ScPtPd2 in P4/mmm, no. 123
functional: HSE06 hybrid DFT
density of states within about 0.4 eV of the Fermi level: 0.462 states/eV per atom

Hf5Zr2N7 in I4/mmm, no. 139, Pb_{Hf} center (site 1 of 3), 10% Pb
functional: r2SCAN meta-GGA
density of states within about 0.4 eV of the Fermi level: 0.300 states/eV per atom

MoAl2 in Cmcm, no. 63, Al_{Mo}^{×} center, 36-atom cell
functional: DFT-LDA
density of states within about 0.4 eV of the Fermi level: 0.272 states/eV per atom

Ti8V3CrIr4 in Pm-3m, no. 221
functional: DFT (PBEsol)
density of states within about 0.4 eV of the Fermi level: 1.055 states/eV per atom
spin polarisation near the Fermi level: -25.25 %
largest spin moment on one atom: 1.031 μB
magnetocrystalline anisotropy (positive for an easy axis): 0.000 meV/atom
magnetocrystalline anisotropy per volume (positive for an easy axis): 0.000 MJ/m³
orbital moment of the most magnetic element: 0.004 μB

YPd2Si2 in I4/mmm, no. 139, Pt_{Pd} center, 25% Pt
functional: HSE12s
density of states within about 0.4 eV of the Fermi level: 0.389 states/eV per atom

SrRh4P3 in P4/mmm, S substituting for P (4-fold site), 1 in 12
functional: vdW-DF3-opt1
density of states within about 0.4 eV of the Fermi level: 0.403 states/eV per atom

Zr2WTi2C5 in R-3m, no. 166
functional: OFR2
density of states within about 0.4 eV of the Fermi level: 0.243 states/eV per atom

YPtPdIn in P-3m1, no. 164, Y_{In}^{×} center (next to 6 Pd), 32-atom cell
functional: r2SCAN meta-GGA
density of states within about 0.4 eV of the Fermi level: 0.485 states/eV per atom

Ti3Pt2Zn in Pmma, Hf substituting for Ti (next to 4 Pt, 4 Ti and 4 Zn), 1 in 12
functional: optB86b-vdW
density of states within about 0.4 eV of the Fermi level: 0.963 states/eV per atom

La4SbS3 in Pmmm, no. 47
functional: DFT (PBEsol)
density of states within about 0.4 eV of the Fermi level: 0.517 states/eV per atom

MgAu8Al2 in P-1, no. 2, Al_{Au}^{×} center (13-fold site), 33-atom cell
functional: r2SCAN meta-GGA
density of states within about 0.4 eV of the Fermi level: 0.223 states/eV per atom

Y2NbIr3 in P6_3/mmc, no. 194, Ta_{Nb} center, 1 in 6
functional: DFT (PBEsol)
density of states within about 0.4 eV of the Fermi level: 0.676 states/eV per atom

Sr2Rh3AgSb4 in P-4m2, no. 115, Rh_{Sb}^{×} center (site 2 of 3), 30-atom cell
functional: r²SCAN+SOC
density of states within about 0.4 eV of the Fermi level: 0.613 states/eV per atom

Pt3CuAl2 in P4/mmm, no. 123
functional: HSE06 hybrid DFT
density of states within about 0.4 eV of the Fermi level: 0.234 states/eV per atom

Sc3NiGa2Al3 in P31m, no. 157
functional: r²SCAN+SOC
density of states within about 0.4 eV of the Fermi level: 0.295 states/eV per atom

Sc3NiAu2 in P4/mmm, no. 123
functional: DFT-LDA
density of states within about 0.4 eV of the Fermi level: 0.847 states/eV per atom

La5Rh2Au in Fmmm
functional: DFT (PBEsol)
density of states within about 0.4 eV of the Fermi level: 1.088 states/eV per atom

MgY2Zn3Cd in Cm, no. 8
functional: r2SCAN meta-GGA
density of states within about 0.4 eV of the Fermi level: 0.552 states/eV per atom
shear modulus (Hill average): 34.04 GPa
Young's modulus (Hill average): 87.19 GPa
energy of mixing from MgY2Zn4 and MgY2Cd4 in the C2/m structure: 24.55 meV/atom
Poisson's ratio (Hill average): 0.281
longitudinal speed of sound in a polycrystal: 4.399 km/s

Zr4Cr2Ti5Mn in Amm2, no. 38
functional: HISS
density of states within about 0.4 eV of the Fermi level: 0.703 states/eV per atom

Co2Pd3 in R-3m, no. 166, Vac_{Pd}^{×} center (next to 3 Co and 9 Pd), 35-atom cell
functional: r²SCAN+rVV10
remark: doubtful: the cells may differ in a second way, such as a distortion that only some of them made, so their differences needn't come from the stated change
density of states within about 0.4 eV of the Fermi level: 0.968 states/eV per atom
spin polarisation near the Fermi level: -52.20 %

La5SiTe4 in I4/m, no. 87
functional: mBEEF
density of states within about 0.4 eV of the Fermi level: 0.590 states/eV per atom

YbGa2Al2 in I4/mmm, no. 139, Al_{Yb}^{×} center, 25-atom cell
functional: r2SCAN meta-GGA
remark: doubtful
density of states within about 0.4 eV of the Fermi level: 0.987 states/eV per atom

dihafnium silicide (Hf2Si) in I4/mcm, no. 140, Cd_{Si} center, 25% Cd
functional: LAK
density of states within about 0.4 eV of the Fermi level: 0.595 states/eV per atom

Y7Sc7TeSe13 in R3, no. 146
functional: r²SCAN+SOC
density of states within about 0.4 eV of the Fermi level: 0.551 states/eV per atom